compound  system  theory  remark  base-10 logarithm of the unimolecular rate constant from the adsorbed state in s⁻¹ at 250 °C
a-SiO2 (4.1 OH/nm²)  reaction benzotriazole → C6H4N3* + H* (by N-H scission, opening one of the surface's Si-O bonds), 1.45 nm² cell, gas at 10 Pa  transition-state theory on optB88-vdW//r²SCAN+rVV10  r2SCAN+rVV10 missed its lab check on sticking probabilities; one patch of a glass that a learned potential made; the slab has a lower form; with estimated vibrations  -5.0
a-HfO2 (6.7 OH/nm²)  reaction O-H* + HfI4 → O-HfI3* + HI at a full inhibitor layer of aniline (bound by aniline + OH* → C6H6N* + H2O; 4.2 per nm²), less one molecule per cell,, 1.19 nm² cell, gas at 10 Pa  transition-state theory on HSE06-D3(BJ)//r²SCAN+rVV10  not checked against measurements; one patch of a glass that a learned potential made; with estimated vibrations  6.2